Calculations on substitutional Hf on the Y site (next to 1 Co) in Y2CoAgBi2 [R3m] (1 of 8 replaced) with GGA-PBEsol yield a lattice constant a of 4.629 Å, a lattice constant c of 22.64 Å, a mean distance from the doped site to its nearest neighbour of 2.348 Å and a change in volume per atom of -0.828 %.
Calculations on the (110) face of half-Heusler TaFeSb [F-43m] (10.4 Å thick film) with r²SCAN yield a surface energy of 2.23 J/m².